Computed values

Formula & Space group & System & Theory & Remark & Result \\
\hline
TiSc$_{4}$O$_{4}$ & I4/m & - & GGA-PBEsol & - & softest optical mode frequency at q = 0 (negative if unstable) 179.8 cm^-1; phonon-limited in-plane resistivity ρ$_{ab}$ at room temperature 48.46 uOhm cm; ρ$_{ph}$(300 K) along c 109.4 uOhm cm; λ$_{ep}$ 0.619; mean free path l$_{e}$ of conduction electrons at room temperature 2.548 nm \\
CaTiF6 & Fm-3m & - & GGA-PBEsol & - & softest optical mode frequency at q = 0 (negative if unstable) 21.27 cm^-1; one-third of the trace of the high-frequency dielectric tensor 2.154; mean long-wavelength refractive index 1.468; double refraction (n$_{e}$ − n$_{o}$) 0.000 \\
BaPt2Li4 & I4/mmm & - & HSE03 & - & softest optical mode frequency at q = 0 (negative if unstable) 36.44 cm^-1 \\
InZn$_{2}$Rh$_{3}$ & P4/mmm & - & PET-OMat-S (machine-learned potential) & - & softest optical mode frequency at q = 0 (negative if unstable) 92.22 cm^-1 \\
A15 vanadium-gallium & - & - & optPBE-vdW & - & softest optical mode frequency at q = 0 (negative if unstable) 87.23 cm^-1 \\
GaTeCl & P2$_{1}$/m & - & HSE06+D3 & - & softest optical mode frequency at q = 0 (negative if unstable) 40.25 cm^-1 \\
ordered Cd$_{0.25}$Zn$_{0.75}$Se$_{0.5}$Te$_{0.5}$ & R3m & under uniaxial strain of +0.75% in the [11$\bar{2}$0] direction & r²SCAN & - & softest optical mode frequency at q = 0 (negative if unstable) 28.41 cm^-1 \\
Mn2CoGe & F-43m & -3% biaxial strain in the (001) plane & GGA-PBEsol & doubtful: the cell isn't fully relaxed & softest optical mode frequency at q = 0 (negative if unstable) 184.9 cm^-1 \\
hexagonal cadmium telluride & - & uniaxial strain ∥ [0001]: +1%, transverse dimensions constant & sX-LDA & - & softest optical mode frequency at q = 0 (negative if unstable) 30.45 cm^-1 \\
ScYLa$_{2}$ & Pmmm & - & GGA-PBEsol & doubtful: it relaxed to a cell whose proportions differ from the given one's by over 8% & softest optical mode frequency at q = 0 (negative if unstable) 58.95 cm^-1; λ$_{ep}$ 0.550; mean free path l$_{e}$ of conduction electrons at room temperature 3.407 nm \\
lithium peroxide (LiO) & P4$_{2}$/mnm & under 10 GPa pressure & GGA-PBEsol & - & softest optical mode frequency at q = 0 (negative if unstable) -77.37 cm^-1 \\
HfZrIr2As2 & P-4m2 & - & HSE & - & softest optical mode frequency at q = 0 (negative if unstable) 109.4 cm^-1 \\
PdSbAs & Pmn2$_{1}$ & - & optB88-vdW & - & softest optical mode frequency at q = 0 (negative if unstable) 77.12 cm^-1 \\
SiCl$_{3}$ & R$\bar{3}$ & under 8 GPa pressure & rVV10 & - & softest optical mode frequency at q = 0 (negative if unstable) 66.47 cm^-1 \\
ordered Cu$_{2}$ZrSe$_{1.5}$S$_{1.5}$ & Cm & -4.5% biaxial strain parallel to (001), zero out-of-plane strain & r²SCAN & - & softest optical mode frequency at q = 0 (negative if unstable) 35.05 cm^-1 \\
Ca$_{2}$SiAl & Cmcm & - & GGA-PBEsol & - & softest optical mode frequency at q = 0 (negative if unstable) 123.3 cm^-1; λ$_{ep}$ 0.514; mean free path l$_{e}$ of conduction electrons at room temperature 4.685 nm \\
fluorine (F) & R$\bar{3}$m & under 4 GPa pressure & DFT-LDA & - & softest optical mode frequency at q = 0 (negative if unstable) 23.23 cm^-1 \\
SnSrN$_{2}$O$_{8}$ & C2/m & - & GGA-PBEsol & - & softest optical mode frequency at q = 0 (negative if unstable) -116.4 cm^-1; one-third of the trace of the high-frequency dielectric tensor 3.487; mean long-wavelength refractive index 1.867 \\
Ag$_{2}$Cs$_{3}$Cl$_{2}$Br$_{3}$ & I4/mmm & under uniaxial strain of +1% in the [110] direction & GGA-PBEsol & - & softest optical mode frequency at q = 0 (negative if unstable) 15.83 cm^-1; one-third of the trace of the high-frequency dielectric tensor 3.228; mean long-wavelength refractive index 1.797 \\
TiCuB & Cmcm & - & GGA-PBEsol & - & softest optical mode frequency at q = 0 (negative if unstable) 186.8 cm^-1 \\
ZrSc$_{3}$ & Pm$\bar{3}$m & - & r²SCAN & - & softest optical mode frequency at q = 0 (negative if unstable) 136.5 cm^-1 \\
CoRuZrSc & F$\bar{4}$3m & with the lattice vectors of ScZrRuIr & GGA-PBEsol & - & softest optical mode frequency at q = 0 (negative if unstable) 157.0 cm^-1 \\
Pd$_{2}$LaSr & P4/mmm & - & GGA-PBEsol & - & softest optical mode frequency at q = 0 (negative if unstable) 57.26 cm^-1; phonon-limited in-plane resistivity ρ$_{ab}$ at room temperature 17.15 uOhm cm; ρ$_{ph}$(300 K) along c 21.51 uOhm cm; λ$_{ep}$ 0.268; mean free path l$_{e}$ of conduction electrons at room temperature 9.951 nm \\
ordered LiAl$_{0.5}$Ga$_{0.5}$I$_{4}$ & C2 & under uniaxial strain of +0.75% in the [001] direction & r²SCAN & - & softest optical mode frequency at q = 0 (negative if unstable) 23.57 cm^-1; one-third of the trace of the high-frequency dielectric tensor 3.326; mean long-wavelength refractive index 1.824 \\